r²SCAN+rVV10 run on polar orthorhombic (Pca21) Hf0.5Zr0.5O2 with Lu on 6.25% of the cation sites and compensating vacancies on 1.56% of the O sites, biaxially strained (+2%) (111) film, single Hf15Zr15Lu2O63 SQS, coherent polarization reversal by exchange of the polar and nonpolar spacer layers finished: mean travel of the anions relative to the cations = 0.489 Å, effective charge of an anion over its travel = -1.95 e
r²SCAN+rVV10 run on polar orthorhombic (Pca21) ZrO2 with Sc on 6.25% of the cation sites, compensating vacancies on 1.56% of the O sites and uncompensated vacancies on 3.12% of the O sites, stress-free, one quasi-random Zr30Sc2O61 cell, uniform polarization reversal with oxygen crossing the cation planes, through Pbcm finished: mean travel of the anions relative to the cations = 0.728 Å, effective charge of an anion over its travel = -2.01 e
r²SCAN+rVV10 run on polar o-HfO2 co-doped on the cation sublattice with Y (3.12%) and V (3.12%), stress-free, single Hf30YVO64 special quasirandom structure, collective polarization reversal through the Pbcm intermediate with oxygen crossing the cation planes finished: mean travel of the anions relative to the cations = 0.725 Å, effective charge of an anion over its travel = -2.05 e
r²SCAN+rVV10 run on polar orthorhombic (Pca21) Hf0.5Zr0.5O2 with Ca on 6.25% of the cation sites and Ta on 12.5% of the cation sites, stress-free, one quasi-random Hf13Zr13Ta4Ca2O64 cell, uniform polarization reversal through the tetragonal structure (remark: the tetragonal structure is distorted) finished: mean travel of the anions relative to the cations = 0.569 Å, effective charge of an anion over its travel = -1.95 e
r²SCAN+rVV10 run on Ca and Hf co-doped wurtzite AlN (8.33% and 8.33% of cation sites, respectively), (0001) film with εxx = εyy = +2% in the film plane, one Al40Ca4Hf4N48 SQS supercell, all dipoles reversed together via the layered hexagonal structure finished: mean travel of the anions relative to the cations = 1.043 Å, effective charge of an anion over its travel = -3.06 e
r²SCAN+rVV10 run on Li and Hf co-doped wurtzite GaN (4.17% and 8.33% of cation sites, respectively), cell relaxed to zero stress, single Ga42Hf4Li2N48 SQS, all units switched together via the layered hexagonal phase finished: mean travel of the anions relative to the cations = 1.264 Å, effective charge of an anion over its travel = -2.97 e
r²SCAN+rVV10 run on polar o-HfO2 co-doped on the cation sublattice with Y (6.25%) and Ta (6.25%), Hf28Y2Ta2O64 SQS (one configuration), (001) film strained biaxially by -2%, collective polarization reversal, anions crossing the cation planes, Pbcm-mediated finished: mean travel of the anions relative to the cations = 0.685 Å, effective charge of an anion over its travel = -1.98 e
r²SCAN+rVV10 run on polar orthorhombic (Pca21) HfO2 with Lu on 6.25% of the cation sites and compensating vacancies on 1.56% of the O sites, (111)-oriented film at +2% epitaxial strain, biaxial, one Hf30Lu2O63 special quasirandom structure, uniform switching through the t-phase finished: mean travel of the anions relative to the cations = 0.498 Å, effective charge of an anion over its travel = -1.93 e
r²SCAN+rVV10 run on polar orthorhombic (Pca21) ZrO2 with Ce on 12.5% of the cation sites, (001) film at +2% biaxial strain, one quasi-random Zr28Ce4O64 cell, uniform polarization reversal with the polar and spacer layers swapping roles finished: mean travel of the anions relative to the cations = 0.483 Å, effective charge of an anion over its travel = -1.86 e
r²SCAN+rVV10 run on orthorhombic (oIII, Pca2_1) ZrO2 with 1.56% of its oxygen sites left vacant without charge compensation, (111) film strained -2% biaxially, Zr32O63 model cell, uniform switching in which each polar layer turns spacer and each spacer turns polar finished: mean travel of the anions relative to the cations = 0.613 Å, effective charge of an anion over its travel = -2.01 e
r²SCAN+rVV10 run on polar orthorhombic (Pca21) HfO2 with In on 6.25% of the cation sites and compensating vacancies on 1.56% of the O sites, Hf30In2O63 SQS (one configuration), (111) film strained biaxially by -2%, collective polarization reversal, anions crossing the cation planes, Pbcm-mediated finished: mean travel of the anions relative to the cations = 0.680 Å, effective charge of an anion over its travel = -2.04 e
r²SCAN+rVV10 run on polar orthorhombic (Pca21) HfO2 with Mg on 6.25% of the cation sites and compensating vacancies on 3.12% of the O sites, (001)-oriented film at -2% epitaxial strain, biaxial, one Hf30Mg2O62 special quasirandom structure, uniform switching through the t-phase (remark: the tetragonal structure is distorted) finished: mean travel of the anions relative to the cations = 0.519 Å, effective charge of an anion over its travel = -2.03 e
r²SCAN+rVV10 run on polar orthorhombic (Pca21) Hf0.25Zr0.75O2 with Al on 6.25% of the cation sites and compensating vacancies on 1.56% of the O sites, no applied stress, Zr23Hf7Al2O63 quasirandom supercell (one configuration), homogeneous reversal via polar-spacer layer interchange finished: mean travel of the anions relative to the cations = 0.431 Å, effective charge of an anion over its travel = -1.97 e
r²SCAN+rVV10 run on polar orthorhombic (Pca21) ZrO2 with N on 3.12% of the anion sites and compensating vacancies on 1.56% of the O sites, (001) film at +2% biaxial strain, Zr32O61N2 cell, uniform polarization reversal through the tetragonal structure (remark: the tetragonal structure is distorted) finished: mean travel of the anions relative to the cations = 0.490 Å, effective charge of an anion over its travel = -1.89 e
r²SCAN+rVV10 run on polar orthorhombic (Pca21) ZrO2 with Mg on 6.25% of the cation sites and W on 6.25% of the cation sites, stress-free, one quasi-random Zr28Mg2W2O64 cell, uniform polarization reversal with oxygen crossing the cation planes, through Pbcm finished: mean travel of the anions relative to the cations = 0.717 Å, effective charge of an anion over its travel = -2.00 e
r²SCAN+rVV10 run on Mg and Zr co-doped wurtzite AlN (8.33% and 8.33% of cation sites, respectively), (0001) film with εxx = εyy = -1% in the film plane, one Al40Mg4Zr4N48 SQS supercell, all dipoles reversed together via the layered hexagonal structure finished: mean travel of the anions relative to the cations = 1.177 Å, effective charge of an anion over its travel = -2.96 e
r²SCAN+rVV10 run on polar orthorhombic (Pca21) ZrO2 with Sc on 12.5% of the cation sites and compensating vacancies on 3.12% of the O sites, (001)-oriented film at +2% epitaxial strain, biaxial, one Zr28Sc4O62 special quasirandom structure, uniform switching through the t-phase (remark: the polar phase is strongly distorted; the tetragonal structure is distorted) finished: mean travel of the anions relative to the cations = 0.415 Å, effective charge of an anion over its travel = -1.88 e
r²SCAN+rVV10 run on polar o-Hf0.5Zr0.5O2 co-doped on the cation sublattice with La (6.25%) and Ta (6.25%), biaxially strained (+2%) (001) film, single Hf14Zr14La2Ta2O64 SQS, coherent polarization reversal by exchange of the polar and nonpolar spacer layers finished: mean travel of the anions relative to the cations = 0.500 Å, effective charge of an anion over its travel = -1.88 e
r²SCAN+rVV10 run on polar orthorhombic (Pca21) ZrO2 with Ga on 6.25% of the cation sites and compensating vacancies on 1.56% of the O sites, (001)-oriented film at -2% epitaxial strain, biaxial, one Zr30Ga2O63 special quasirandom structure, uniform switching through the t-phase finished: mean travel of the anions relative to the cations = 0.519 Å, effective charge of an anion over its travel = -2.05 e
r²SCAN+rVV10 run on Pca2₁ ZrO2, +2% biaxially strained (011) film, homogeneous polarization reversal, O ions traversing the metal planes, Pbcm path finished: mean travel of the anions relative to the cations = 0.743 Å, effective charge of an anion over its travel = -2.04 e
r²SCAN+rVV10 run on polar o-Hf0.5Zr0.5O2 co-doped on the cation sublattice with Sr (3.12%) and Ta (6.25%), no applied stress, Zr15Hf14Ta2SrO64 quasirandom supercell (one configuration), homogeneous reversal via polar-spacer layer interchange finished: mean travel of the anions relative to the cations = 0.576 Å, effective charge of an anion over its travel = -1.96 e
r²SCAN+rVV10 run on polar orthorhombic (Pca21) HfO2 with Nd on 6.25% of the cation sites and compensating vacancies on 1.56% of the O sites, (111) film at 0% biaxial strain, one quasi-random Hf30Nd2O63 cell, uniform polarization reversal with oxygen crossing the cation planes, through Pbcm finished: mean travel of the anions relative to the cations = 0.696 Å, effective charge of an anion over its travel = -2.04 e
r²SCAN+rVV10 run on polar orthorhombic (Pca21) Hf0.75Zr0.25O2 with Mg on 6.25% of the cation sites and compensating vacancies on 3.12% of the O sites, σ = 0, Hf23Zr7Mg2O62 SQS (one configuration), homogeneous P reversal through P4_2/nmc finished: mean travel of the anions relative to the cations = 0.506 Å, effective charge of an anion over its travel = -1.97 e
r²SCAN+rVV10 run on polar orthorhombic (Pca21) Hf0.5Zr0.5O2 with Sr on 6.25% of the cation sites and compensating vacancies on 3.12% of the O sites, biaxially strained (-2%) (001) film, single Hf15Zr15Sr2O62 SQS, coherent polarization reversal by exchange of the polar and nonpolar spacer layers finished: mean travel of the anions relative to the cations = 0.538 Å, effective charge of an anion over its travel = -2.05 e
r²SCAN+rVV10 run on polar o-ZrO2 co-doped on the cation sublattice with La (6.25%) and Ta (6.25%), biaxially strained (0%) (001) film, single Zr28La2Ta2O64 SQS, coherent polarization reversal by exchange of the polar and nonpolar spacer layers finished: mean travel of the anions relative to the cations = 0.560 Å, effective charge of an anion over its travel = -1.98 e